1. interstitial H inside the layer of free-standing monolayer GaS: r²SCAN+rVV10 stable defect charge q (EF = midgap) 1 e
2. single In adatom on a freestanding 1T-SnSe2 monolayer: r²SCAN+rVV10 stable defect charge q (EF = midgap) 1 e